DFT results

polar o-ZrO2 with 3.12% of the cations replaced by Ca and 1.56% of the O sites left vacant as compensation, (001) film at +3% biaxial strain, one quasi-random Zr31CaO63 cell, uniform polarization reversal with the polar and spacer layers swapping roles
functional: r2SCAN+rVV10
remark: not checked against measurements
energy of the reversed state relative to the start, with the dopants left in place: 7.2 meV per formula unit
spontaneous polarization (half the charge switched along c): 36.4 μC/cm²